Calculated properties

1. bare Mo(110) as against amorphous SiO2 with 4.1 × 10¹⁴ OH/cm², initial uptake of MoCl5 after the inhibitor aniline (100 Pa; a full layer wherever it stays), precursor at 10 Pa: transition-state theory on r²SCAN+rVV10 (no better than guessing on published processes) (remark: this method missed its lab check on sticking probabilities; first steps on ideal surfaces, not a film's selectivity; one patch of a glass that a learned potential made; the slab has a lower form; this approach missed its lab check on selectivity; uptake on SiO2 may be too low) decadic logarithm of the uptake rate ratio r(Mo(110))/r(SiO2) at 250 °C 1.0